DFT results

Formula & Space group & Case & Method & Result \\
\hline
Al$_2$Pt$_9$Ti & P4/mmm & - & r2SCAN meta-GGA & D(E$_F$) with spin-orbit interaction 0.52 per eV per atom; cohesive energy with SOC 5.63 eV per atom \\
Ir$_2$CoW & Cmcm & - & r2SCAN meta-GGA & volume scaling exponent of the magnetic moment 1.98; bulk modulus of elasticity 316 GPa \\
Ca8InAl2 & Immm & - & r2SCAN meta-GGA & resistivity–mean free path product along the worst axis 70.7 ×10⁻¹⁶ Ω m²; current spin polarization 7 % \\
Ba$_6$Sb$_2$PCl$_3$ & C2/m & Mössbauer hyperfine parameters of 121Sb & r²SCAN+rVV10 & isomeric shift of Sb referred to InSb 1.17 mm/s; electric quadrupole interaction parameter eQV_zz for antimony -2.84 mm/s; V$_{zz}$(Sb) 6.48 ×10²¹ V/m²; antimony electric field gradient (EFG) asymmetry parameter 0.03 \\
KN2SO2F5 & P21/m & - & r²SCAN+rVV10 & slope of E$_g$ versus pressure -26.0 meV/GPa; calculated volume deformation potential of the band gap a$_V$ 0.54 eV; calculated V(∂E$_g$^dir/∂V) 0.01 eV; bulk modulus of elasticity 20.8 GPa \\
Ga$_4$ZnCa & Cmcm & - & r2SCAN meta-GGA & number of 3d electrons per zinc atom in filled states 9.9; occupied Zn 3d band center relative to the Fermi level -8.07 eV; number of 4s electrons per gallium atom in filled states 1.3; occupied Ga 4s band center relative to the Fermi level -6.01 eV; number of 4p electrons per gallium atom in filled states 2.3; occupied Ga 4p band center relative to the Fermi level -3.61 eV \\
Ti$_4$Zn$_3$LaO$_{12}$ & Im$\bar{3}$ & - & r²SCAN+U & highest pure quadrupole resonance frequency of oxygen 0.364 MHz \\
Cu2GaSeS2 & Cc & - & r2SCAN meta-GGA & occupied Se 4p band center relative to the Fermi level -3.28 eV; number of 3p electrons per sulfur atom in filled states 4.7; occupied S 3p band center relative to the Fermi level -3.91 eV \\
RhCoY$_2$O$_6$ & P2$_1$/c & - & r²SCAN+U & slope of E$_g$ versus pressure 6.8 meV/GPa; calculated volume deformation potential of the band gap a$_V$ -1.46 eV; calculated V(∂E$_g$^dir/∂V) -1.46 eV; bulk modulus of elasticity 214 GPa \\
Co$_3$Nb$_2$B$_2$ & C2/m & - & r2SCAN meta-GGA & minimum Co–B interatomic distance 2.09 Å; minimum Nb–B interatomic distance 2.39 Å \\
YMn4P2 & P42/mnm & - & r2SCAN meta-GGA & resistivity–mean free path product along the worst axis 32.6 ×10⁻¹⁶ Ω m² \\
FePt8Al2 & C2/m & - & r2SCAN meta-GGA & magnetization M 0.37 Bohr magnetons per atom \\
Pd$_3$MnSr$_2$Sb$_4$ & P$\bar{4}$m2 & - & r2SCAN meta-GGA & avg. Bader charge (Sr) 1.44 e; avg. Bader charge (Mn) 0.64 e; avg. Bader charge (Pd) -0.71 e; avg. Bader charge (Sb) -0.35 e \\
Cr$_2$LaSi$_2$C & P4/mmm & - & r2SCAN meta-GGA & shear modulus μ 102 GPa; elastic modulus (E) 247 GPa; Poisson's ratio 0.21; density ρ 5.74 g/cm3; bulk modulus of elasticity 140 GPa; universal anisotropy 0.14 \\
Cs2HgF & C2/m & - & r²SCAN+rVV10 & mean atomic volume 38.3 A^3/atom \\
Ag$_3$Er$_2$CsTe$_5$ & Cmcm & - & r²SCAN+rVV10 & number of 5p electrons per cesium atom in filled states 6.0; occupied Cs 5p band center relative to the valence band maximum -8.83 eV; number of 4d electrons per silver atom in filled states 9.9; occupied Ag 4d band center relative to the valence band maximum -4.39 eV; number of 5d electrons per erbium atom in filled states 1.9; number of 5s electrons per tellurium atom in filled states 1.7 \\
SnAuPtPd & I$\bar{4}$m2 & - & r2SCAN meta-GGA & D(E$_F$) with spin-orbit interaction 0.51 per eV per atom \\
InPdZr$_6$ & I4/mmm & - & r2SCAN meta-GGA & plasma frequency 2.83 eV; r.m.s. Fermi speed 3.03 ×10⁵ m/s; ρ$_{0λ}$ product 20.4 ×10⁻¹⁶ Ω m²; minimum unscreened plasma frequency 2.06 eV; max. plasma freq. 3.14 eV; ρλ along the most favorable axis 16.6 ×10⁻¹⁶ Ω m² \\
Pu$_2$PdBaS$_4$ & Cmcm & - & r2SCAN meta-GGA & avg. Bader charge (Ba) 1.47 e; avg. Bader charge (Pd) -0.10 e; avg. Bader charge (Pu) 1.76 e; avg. Bader charge (S) -1.22 e \\
cubic double perovskite WCdSr$_2$O$_6$ & - & - & HSE06 hybrid DFT & calculated minimum direct band gap 4.65 eV; calculated E$_g$^SOC 4.37 eV; calculated direct band gap with SOC 4.45 eV \\
Sc4SnTe4 & C2/m & - & r²SCAN+rVV10 & average atomic basin volume of scandium from Bader analysis 12.1 Å³; average atomic basin volume of tin from Bader analysis 38.0 Å³; average atomic basin volume of tellurium from Bader analysis 40.9 Å³ \\
Cu5Au6Zn & Immm & - & r2SCAN meta-GGA & D(E$_F$) with spin-orbit interaction 0.29 per eV per atom \\
InAgIrLa$_2$ & P2$_1$/m & - & r2SCAN meta-GGA & number of 5d electrons per lanthanum atom in filled states 2.1; occupied La 5d band center relative to the Fermi level -2.26 eV; number of 4f electrons per lanthanum atom in filled states 0.2; occupied La 4f band center relative to the Fermi level -1.89 eV; number of 5d electrons per iridium atom in filled states 8.0; occupied Ir 5d band center relative to the Fermi level -2.63 eV \\
PdMnCl$_6$ & P$\bar{3}$1m & - & r²SCAN+U+rVV10 shifted to the HSE06 gap & ordinary-ray index of refraction at a wavelength of 589 nm 2.34; refractive index at 589 nm for light polarized along c 2.28 \\